Simulation summary

* monoclinic Hf2Zr2C2SO (space group P2/m): SevenNet-l3i5 (machine-learned potential) transverse speed of sound in a polycrystal 2.831 km/s, elastic Debye temperature 392.1 K
* monoclinic Mn2CoNi (space group C2/m): r²SCAN transverse speed of sound in a polycrystal 3.876 km/s, elastic Debye temperature 594.0 K
* monoclinic Hg3CdSeSTe2 (space group Pm): PET-OMat-S (machine-learned potential) transverse speed of sound in a polycrystal 1.383 km/s, elastic Debye temperature 144.9 K
* orthorhombic Ba4Pt8AsP3 (space group C222): PET-MAD-S 1.6 (machine-learned potential) transverse speed of sound in a polycrystal 1.721 km/s, elastic Debye temperature 193.0 K
* orthorhombic CsRbNiCl5 (space group Imm2): r²SCAN transverse speed of sound in a polycrystal 1.482 km/s, elastic Debye temperature 156.3 K
* monoclinic Hf7ZrSi8 (space group Cm): PET-MAD-S 1.6 (machine-learned potential) transverse speed of sound in a polycrystal 3.070 km/s, elastic Debye temperature 393.7 K
* CdMg2HgS3Se (space group Amm2): PET-OMat-S+D3(BJ) (machine-learned potential) transverse speed of sound in a polycrystal 1.846 km/s, elastic Debye temperature 212.9 K
* orthorhombic MgCu2SiS2Se2 (space group Fmm2): PBEsol transverse speed of sound in a polycrystal 2.530 km/s, elastic Debye temperature 312.5 K
* orthorhombic Ta8Ga2AlGeC4 (space group Imm2): PET-OMAD-S (machine-learned potential) transverse speed of sound in a polycrystal 2.795 km/s, elastic Debye temperature 384.0 K
* hexagonal Zr6TeSe5 (space group P-62m): PET-OMat-S (machine-learned potential) transverse speed of sound in a polycrystal 3.232 km/s, elastic Debye temperature 388.4 K
* HfZr2TiSi4O16 (space group P-4m2): MACE-MPA-0+D3(BJ) (machine-learned potential) transverse speed of sound in a polycrystal 4.420 km/s, elastic Debye temperature 665.7 K
* triclinic Mg3Mn2SnBr18 (space group P-1): MACE-MPA-0 (machine-learned potential) transverse speed of sound in a polycrystal 1.647 km/s, elastic Debye temperature 177.5 K
* LaY3Hf3 (space group Amm2): PET-OMAD-S (machine-learned potential) transverse speed of sound in a polycrystal 1.553 km/s, elastic Debye temperature 173.0 K
* HfZrSiGeO8 (space group I-4m2): PBEsol transverse speed of sound in a polycrystal 3.955 km/s, elastic Debye temperature 588.1 K
* orthorhombic Ag4Sc4CdIn3Al4 (space group Immm): PET-MAD-S 1.6 (machine-learned potential) transverse speed of sound in a polycrystal 2.484 km/s, elastic Debye temperature 306.9 K
* monoclinic SrH2PbO2Br2 (space group Cm): PBEsol transverse speed of sound in a polycrystal 1.518 km/s, elastic Debye temperature 190.2 K
* tetragonal PtAl2In2Ga (space group P-4m2): r²SCAN transverse speed of sound in a polycrystal 1.952 km/s, elastic Debye temperature 239.0 K
* cubic Ca4Ag16BiSb3 (space group P-43m): PET-MAD-S 1.6 (machine-learned potential) transverse speed of sound in a polycrystal 1.479 km/s, elastic Debye temperature 180.2 K
* monoclinic InFeTa2O8 (space group Cm): MACE-MPA-0 (machine-learned potential) transverse speed of sound in a polycrystal 2.759 km/s, elastic Debye temperature 383.4 K
* orthorhombic Ta6V2Pd (space group Immm): PET-OMat-S (machine-learned potential) transverse speed of sound in a polycrystal 1.823 km/s, elastic Debye temperature 238.8 K
* rhombohedral Hg2SiGeO6 (space group R-3): MACE-MPA-0 (machine-learned potential) transverse speed of sound in a polycrystal 2.872 km/s, elastic Debye temperature 433.7 K
* BaZn2Al2Ga3 (space group Cm): PET-MAD-S 1.6 (machine-learned potential) transverse speed of sound in a polycrystal 2.305 km/s, elastic Debye temperature 281.9 K
* FrCs3H4O4 (space group P1): PBEsol transverse speed of sound in a polycrystal 1.450 km/s, elastic Debye temperature 184.5 K
* tetragonal BaPb3Ca4Te8 (space group I4/mmm): PET-OMat-S (machine-learned potential) transverse speed of sound in a polycrystal 1.923 km/s, elastic Debye temperature 193.7 K
* LaPtSiGe (space group Amm2): PET-MAD-S 1.6 (machine-learned potential) transverse speed of sound in a polycrystal 2.223 km/s, elastic Debye temperature 270.3 K
* orthorhombic Mg3Ta2TiOs6 (space group Cmmm): r²SCAN transverse speed of sound in a polycrystal 2.592 km/s, elastic Debye temperature 347.2 K
* cubic Zr3TiNi4Ge4 (space group P-43m): r²SCAN transverse speed of sound in a polycrystal 3.512 km/s, elastic Debye temperature 458.3 K
* orthorhombic TaMo2W6 (space group Imm2): EAM (force field) transverse speed of sound in a polycrystal 2.830 km/s, elastic Debye temperature 372.7 K
* monoclinic Au5Ga2Pb2 (space group C2/m): PBEsol transverse speed of sound in a polycrystal 1.167 km/s, elastic Debye temperature 143.2 K
* triclinic MgHgZn2Te3Se (space group P1): PBEsol transverse speed of sound in a polycrystal 1.755 km/s, elastic Debye temperature 190.4 K
* K4TlInCl6 (space group C2/m): MACE-MPA-0 (machine-learned potential) transverse speed of sound in a polycrystal 1.722 km/s, elastic Debye temperature 176.9 K
* rhombohedral MgY2Ni9 (space group R3m): PBEsol transverse speed of sound in a polycrystal 2.971 km/s, elastic Debye temperature 417.0 K